{"formula": "amorphous indium gallium zinc oxide (In:Ga:Zn = 3:1:1 in atomic ratio) with interstitial hydrogen", "xc": "HSE06 (relaxed in HSE06)", "remark": "a learned potential made the glass; not checked against measurements; only 6 of 32 sites gave a value; a larger cell would probably lower r2SCAN's barrier at most sites", "site-to-site spread (SD) of the lowest single-jump barrier, metal-site H to OH, q = -1 [eV]": 0.30}
{"formula": "the gas-phase dissociative electron attachment e⁻ + ReO2Cl → ReO2 + Cl⁻", "xc": "ωB97M-V//ωB97X-D3(BJ)", "remark": "not checked against measurements", "Eth (thermochemical, 0 K) [eV]": 1.20}